HSE06 hybrid DFT gives trigonal Ti₄W₅ (#164) (+1% isotropic strain within the (101̄0) plane) a density of states within about 0.2 eV of the Fermi level of 0.918 states/eV per atom, an energy relative to the unstrained cell of 2.863 meV/atom and a mean in-plane stress, positive in tension of 2.908 GPa.
r2SCAN+rVV10 gives trigonal Mo₂SnS₃Se₃ (#156) a density of states within about 0.2 eV of the Fermi level of 0.273 states/eV per atom.
r2SCAN meta-GGA predicts that Pt7Sb (Fm-3m) has a density of states within about 0.2 eV of the Fermi level of 1.051 states/eV per atom.
GGA-PBEsol gives tetragonal CoPd₄Zn (#123) (at a pressure of 3 GPa) a density of states within about 0.2 eV of the Fermi level of 0.760 states/eV per atom, a spin polarisation near the Fermi level of -53.07 %, a largest spin moment on one atom of 2.018 μB, a magnetocrystalline anisotropy (positive for an easy axis) of -0.062 meV/atom, a magnetocrystalline anisotropy per volume (positive for an easy axis) of -0.744 MJ/m³ and an orbital moment of the most magnetic element of 0.101 μB.
vdW-DF-cx gives MnP-type tungsten phosphide (#62) ([001], [100] shear strain component = +3.6%) a density of states within about 0.2 eV of the Fermi level of 0.403 states/eV per atom.
DFT-LDA gives MgZn2S2Se (I4mm) a density of states within about 0.2 eV of the Fermi level of 0.086 states/eV per atom.
r2SCAN meta-GGA gives MgIrZn2O6 (R3) (at 10 GPa) a density of states within about 0.2 eV of the Fermi level of 0.598 states/eV per atom.
SG4 predicts that CuAg6Bi2 (P-62m) (remark: doubtful: the k-mesh, or the interpolation on it, may be too coarse) has a density of states within about 0.2 eV of the Fermi level of 0.287 states/eV per atom.
r2SCAN meta-GGA predicts that hexagonal Nb₆FeSn₂ (#189) has a density of states within about 0.2 eV of the Fermi level of 0.704 states/eV per atom.
r2SCAN meta-GGA gives monoclinic Si₅Ge₃C₂ (#8) (at a pressure of 12 GPa) a density of states within about 0.2 eV of the Fermi level of 0.065 states/eV per atom.
vdW-DF2 predicts that trigonal V₃Mo₂Cr₄ (#164) has a density of states within about 0.2 eV of the Fermi level of 0.603 states/eV per atom.
rev-vdW-DF2 gives rhombohedral GaBiS (#166) a density of states within about 0.2 eV of the Fermi level of 0.263 states/eV per atom.
GGA-PBEsol predicts that tetragonal BaAl₂NbO₆ (#121) has a density of states within about 0.2 eV of the Fermi level of 0.587 states/eV per atom.
r2SCAN meta-GGA predicts that tetragonal UCo₅Si₃ (#123) (remark: doubtful: it relaxed to a cell whose proportions differ from the given one's by over 8%) has a density of states within about 0.2 eV of the Fermi level of 0.475 states/eV per atom, a spin polarisation near the Fermi level of -2.84 % and a largest spin moment on one atom of 2.148 μB.
HSE06 hybrid DFT predicts that ScSbS (P4/nmm) (+3% uniaxial strain along [001]) has a density of states within about 0.2 eV of the Fermi level of 0.061 states/eV per atom.
DFT-LDA gives tetragonal ZrNiGe₄ (#123) (+1% isotropic strain within the (001) plane) a density of states within about 0.2 eV of the Fermi level of 0.457 states/eV per atom.
GGA-PBEsol gives TaZn7 (Fm-3m) (-1.5% uniaxial strain along [111]) a density of states within about 0.2 eV of the Fermi level of 0.278 states/eV per atom and a uniaxial stress, positive in tension of -2.489 GPa.
v2-sregTM gives tetragonal EuZnSbF (#129) ([001], [100] shear strain component = +2.25%) a density of states within about 0.2 eV of the Fermi level of 2.127 states/eV per atom, a spin polarisation near the Fermi level of 98.79 % and a largest spin moment on one atom of 6.554 μB.
BEEF-vdW predicts that cubic Ca₆Cd₂N (#225) (-1% isotropic strain within the (111) plane) has a density of states within about 0.2 eV of the Fermi level of 0.811 states/eV per atom, an energy relative to the unstrained cell of 1.348 meV/atom and a mean in-plane stress, positive in tension of -0.703 GPa.
rMS-RPBEl gives tetragonal V₃Cr₅ (#123) (+1% isotropic strain within the (110) plane) a density of states within about 0.2 eV of the Fermi level of 0.619 states/eV per atom.
AM05 predicts that orthorhombic Zr₂BN (#63) has a density of states within about 0.2 eV of the Fermi level of 0.291 states/eV per atom.
TPSS predicts that Nb3WAl2B2 (P3m1) has a density of states within about 0.2 eV of the Fermi level of 0.378 states/eV per atom.
HSE06 hybrid DFT predicts that tetragonal SrCuIn₃ (#107) has a density of states within about 0.2 eV of the Fermi level of 0.354 states/eV per atom.
rVV10 predicts that rhombohedral niobium disulfide (NbS₂) (#166) (uniaxial ε_[112̄0] = -3%, ε⊥ = 0) has a density of states within about 0.2 eV of the Fermi level of 0.598 states/eV per atom, a mean Fermi velocity of 4.351 10⁵ m/s, an energy relative to the unstrained cell of 8.247 meV/atom and a uniaxial stress, positive in tension of -4.607 GPa.